Computed values

gaseous Si(OH)2(OMe)2, name: dihydroxydimethoxysilane by G0W0@ωB97X-D3(BJ)//ωB97X-D3(BJ) (remark: not checked against measurements) -> ionization energy of occupied level 12, counted from the highest, degenerate levels grouped 22.7 eV, ionization energy of occupied level 13, counted from the highest, degenerate levels grouped 31.2 eV, ionization energy of occupied level 14, counted from the highest, degenerate levels grouped 32.3 eV